Q: What does r2SCAN+rVV10 give for tetrakis(dimethylamido)hafnium adsorbed on a full inhibitor layer of 1,3-diisopropylimidazol-2-ylidene (bound by IiPr → C9H15N2* + ½ H2; 1.3 per nm²), less one molecule per cell, on bare tungsten(110) (1.48 nm² cell)?
A: The closest approach of the molecule's N to any surface W atom is 2.23 Å, the closest approach of the molecule's Hf to any surface W atom is 3.06 Å, the height of the precursor Hf atom above the topmost heavy atom of the undisturbed layer is -0.8 Å and the net Bader charge of the adsorbed molecule is -0.27 e.